DFT results

[RPBE] Pd2Al3 (P-3m1), Pd vacancy (remark: the same calculation in r2SCAN missed its lab check on diffusion in compounds; a lower path may exist): E_m along c = 2.11 eV, c-axis diffusion activation energy Q, E_f + E_m, stoichiometric composition at 300 °C = 3.02 eV
[r2SCAN] Ti adatom on Al-terminated Cmmm Al2Ti(001), unreconstructed face with the lowest-energy terminating layer, indexed with a < b (remark: this method missed its lab check on pure metals' adatoms; its lowest form is Ti on Al's site plus Al adatom; uses lower magnetic states in which it wasn't relaxed; this ideal face wouldn't be stable in equilibrium): activation energy for migration along [100] = 1.24 eV, Q_∥ (E_f + E_m) for diffusion parallel to [100], stoichiometric crystal at 300 °C = 2.03 eV, transition-state energy relative to the unreconstructed defect for migration along [100] = 0.28 eV, activation energy for migration across [100] = 1.86 eV, activation energy for diffusion perpendicular to [100] (formation + migration), stoichiometric crystal at 300 °C = 2.64 eV, transition-state energy relative to the unreconstructed defect for migration perpendicular to [100] = 0.90 eV